Simulation summary

AuSbO2 (space group P3m1) by GGA-PBE => CBM effective mass 0.99 m₀
CdInAlO₄ (space group R3m) by r2SCAN+D4 (remark: doubtful: the differences between the cells may be largely numerical noise or rounding) => CBM effective mass 0.26 m₀
LiLaSb₂O₇ (space group I4̄m2) by GGA-PBEsol => CBM effective mass 0.26 m₀
HfTiO4 (space group I-4m2), +1.5% biaxial strain in the (110) plane, other dimensions held by RPBE (remark: doubtful) => CBM effective mass 0.88 m₀
ZnCd₂WN₄ (space group Pc), (001)-plane biaxial strain: +1.5% by r²SCAN => CBM effective mass 0.74 m₀
In4AlN5 (space group R-3m) by GGA-PBE => CBM effective mass 0.09 m₀
orthorhombic cesium lead tribromide, ε_[100] = -1%, uniaxial by r²SCAN (remark: doubtful: the result may have an error that comes from the set-up or the analysis) => CBM effective mass 0.67 m₀
W₄SeTe₇ (space group P3m1), [11̄00] axis strained by -3%, remaining dimensions unchanged by revTPSS => CBM effective mass 0.42 m₀
B1 barium monoxide, at 4 GPa by GGA-PBEsol => CBM effective mass 0.46 m₀; vs experiment: BaO (phase not stated) at ambient pressure: electron mass = 0.86 m_e (500 to 700 K, polaron, Hall mobility)
SrSnPCl (space group R3m) by GGA-PBEsol (remark: doubtful) => CBM effective mass 0.46 m₀
In₅GaP₆ (space group P3m1), ε_[0001] = -0.75%, uniaxial by GGA-PBEsol => CBM effective mass 0.07 m₀
HfGe₂SiO₈ (space group Pmmm), lattice parameters set to HfSn₂SiO₈ values by mBJ => CBM effective mass 0.29 m₀
Hf₃ZrS₅Se₃ (space group Cm), (100)-plane biaxial strain: -1% by PBE+D3(BJ) (remark: doubtful: the gap is so narrow that the bands may be inverted) => CBM effective mass 0.45 m₀
ottemannite tin sesquisulfide, +0.75% [010]/[001] shear strain by rev-vdW-DF2 (remark: doubtful) => CBM effective mass 0.88 m₀
insoluble anhydrite (calcium sulphate), ε_[100] = -0.8%, uniaxial by r²SCAN => CBM effective mass 0.52 m₀
Pb4SSe2Te (space group C2/m), +2% uniaxial strain along [010], other dimensions held by LDA (VWN) (remark: doubtful: the gap is so narrow that the bands may be inverted) => CBM effective mass 0.12 m₀
Pb₂ZrSnO₆ (space group Amm2) by GGA-PBE => CBM effective mass 0.33 m₀
SrAl₂ZrO₆ (space group P4/mmm) by GGA-PBE => CBM effective mass 0.63 m₀
titania(B) (space group C2/m), (001)-plane biaxial strain: -3% by GFN1-xTB (tight binding) (remark: doubtful) => CBM effective mass 2.11 m₀; vs experiment: unstrained TiO2 (anatase, I41/amd): electron mass = 1 m_e (single crystal)
Be₂ZnF₆ (space group C222), +2.4% biaxial strain in (001), no Poisson relaxation by r²SCAN => CBM effective mass 0.79 m₀
CsFeMo₂O₈ (space group P3̄m1) by r²SCAN (remark: doubtful) => CBM effective mass 1.39 m₀
yttrium orthoaluminate (space group Cm) by rSCAN => CBM effective mass 0.79 m₀
pyrite-type magnesium ditelluride, (111)-plane biaxial strain: -1.5% by GGA-PBEsol => CBM effective mass 0.38 m₀
Sn₃S₄Se₂, two-dimensional crystal by GGA-PBEsol (remark: doubtful) => CBM effective mass 0.33 m₀
KNaP₂O₆ (space group R3) by GGA-PBE => CBM effective mass 0.50 m₀
Ba₃Ti₂SnO₉ (space group Cmmm), at 10 GPa by LAK => CBM effective mass 2.05 m₀
HSnPO₃, two-dimensional crystal, uniaxial strain of +2.25% in the sheet plane, transverse to the shortest primitive vector, no Poisson relaxation by GGA-PBEsol => CBM effective mass 2.25 m₀
alpha-quartz SiO2 (space group P3221), +1% biaxial strain in the (0001) plane by GGA-PBE (remark: doubtful: the differences between the cells may be largely numerical noise or rounding) => CBM effective mass 0.54 m₀; vs experiment: SiO2 (amorphous): electron mass = 0.5 m_e (film, tunnelling effective mass, thermally grown thin oxide, Fowler-Nordheim tunnelling)
AgAlSeS (space group I2₁2₁2₁) by GGA-PBEsol => CBM effective mass 0.16 m₀
BST50 (space group P4/mmm), +2.25% [110]/[001] shear strain by GGA-PBEsol => CBM effective mass 0.58 m₀
Sc₂GaN₃ (space group P3̄m1), (0001)-plane biaxial strain: -1.2% by LAK => CBM effective mass 0.44 m₀
Mg₅ZnO₆ (space group P6̄m2) by optB88-vdW => CBM effective mass 0.34 m₀